Calculated properties

Task: estimate the SevenNet-0 (machine-learned potential) result for Bi2Sb4O8S (P-1) (remark: doubtful: the cell and its end members may not have kept one structure).
Answer: formation energy referenced to the R-3 phases of Bi6O8S and Sb6O8S -18.27 meV/atom

Task: estimate the PBEsol result for BiSb5O8S (P1) (remark: doubtful: the cell and its end members may not have kept one structure).
Answer: formation energy referenced to the R-3 phases of Bi6O8S and Sb6O8S -3.886 meV/atom